According to DFT (LDA), a sheet of Bi2SbAsSeTe5 (Pm) (1 layer) has an ionisation energy of 5.25 eV. According to DFT-PBEsol, a Si substitutional on Ge in Cu2Sb-type manganese aluminum germanide (P4/nmm) (with 12.5% silicon) has a N(E) within ~0.4 eV of E_F of 0.568 states/eV per atom, a spin polarisation of the electronic states near the Fermi level of -37.89 %, a cell spin magnetic moment of 14.29 μB and a largest on-site spin moment of 1.816 μB. According to PW91, SnGeTe2 (Cm) has a theoretical direct gap E_g,dir of 0.238 eV. According to DFT-r2SCAN, monoclinic TaNbP2 (Cm) has a volume of 15.8 Å^3/atom. According to DFT-PBEsol, a Hg substitutional on Ag in orthorhombic CaAgPO4 (Cmcm) (substituted fraction x = 1/4) (remark: doubtful) has a cell spin magnetic moment of 0.217 μB and a largest on-site spin moment of 0.086 μB. According to DFT-PBEsol, the trigonal GaInAsBi (11-20) surface (P3m1) (8.7 Å slab) has an E_surf of 0.39 J m-2. At the DFT-PBE level, the rhombohedral MgZnO2 (11-20) surface (R-3m) (4.6 Å slab) shows a mean NN distance of 2.073 Å, a slab thickness between the outermost nuclei of 2.946 Å and a minimum nearest-neighbour distance of 2.027 Å. According to DFT (LDA), a neutral Cd vacancy in orthorhombic Na2SrCdSb2 (Pmc21) (pure-element reservoirs, 24-atom supercell) (remark: doubtful: it includes the strain energy of another functional's geometry) has a defect formation enthalpy ΔH_f of 1.83 eV. According to DFT (LDA), the (110) surface of Fe2PtPd (Pmmm) (6.5 Å film) has a theoretical bandgap energy of 0.00 eV. At the DFT-PBEsol level, the rhombohedral InAlO3 (11-20) surface (R3m) (11.4 Å slab) shows an ionisation energy of 6.52 eV. At the DFT-r2SCAN level, the hexagonal CdZnPF (11-20) surface (P-6m2) (8.1 Å slab) (remark: doubtful: it includes the strain energy of another functional's geometry) shows an E_surf of 0.30 J m-2. According to r2SCAN+rVV10, a neutral Se vacancy (site 3 of 4) in trigonal WMoSe2S2 (P3m1) (pure-element reservoirs, 36-atom supercell) has a defect formation enthalpy ΔH_f of 2.83 eV. According to DFT (LDA), an O substitutional on N (next to 3 Ge) in hexagonal Ge3Si3N8 (P-6) (substituted fraction x = 1/16) has a theoretical largest energy gap near the Fermi level of 2.468 eV and a theoretical highest occupied to lowest unoccupied eigenvalue gap of 0.000 eV. At the DFT-PBEsol level, Ta substituting for Lu in fluorite-type LuH2 (Fm-3m) (1 in 8) shows an energy of substitution of 1.83 eV. At the DFT-PBE level, rhombohedral InAlN2 (R-3m) shows a volume of 10.7 Å^3/atom. At the DFT-PBEsol level, a neutral La vacancy in rhombohedral LaAlH6 (R-3m) (64 atoms/cell) shows an average outward movement of the atoms coordinating the defect site of 0.052 Å and a maximum displacement of a host atom from its unrelaxed position of 0.137 Å.